First-principles data

r2SCAN run on AlOs in #221, copper dopant on an aluminum site (remark: not checked against measurements) finished: dissolution energy of Cu with elemental bulk Cu and Al as reference states = 2.17 eV